Simulation summary

We ran r²SCAN on YRh₄Bi in F4̄3m and found that its reflectivity (450 nm) is 55 %, its reflectivity (550 nm) is 64 %, its reflectivity (633 nm) is 69 % and its reflectivity (650 nm) is 69 %.